DFT results

Within GGA-PBE, tetragonal YNbO₄ (#115) (remark: doubtful) is found to have an electron effective mass of 0.64 electron masses. Within GGA-PBE, tetragonal Sr₂MnO₄ (#139) (-0.8% biaxial strain in the (001) plane) (remark: doubtful) is found to have an electron effective mass of 0.38 electron masses.